Task: estimate the DFT-r2SCAN result for an excess nitrogen atom in a-TaC (in one cell, at the highest saddle of the easiest endless path, with nearby atoms C 1.46, Ta 1.93, Ta 1.96, Ta 2.46 Å away) (remark: a learned potential made the glass).
Answer: imaginary vibrational frequency of N in the fixed host (lowest of three modes) 40 cm⁻¹, vibrational frequency of N in the fixed host (middle of three modes) 564 cm⁻¹ and vibrational frequency of N in the fixed host (highest of three modes) 944 cm⁻¹